Q: What does HSE06 give for Cs₂KInCl₆ (R3̄) (remark: doubtful: the cell and its end members may not have kept one structure)?
A: The energy of mixing from K3InCl6 and Cs3InCl6 in the R-3 structure is -20.96 meV/atom.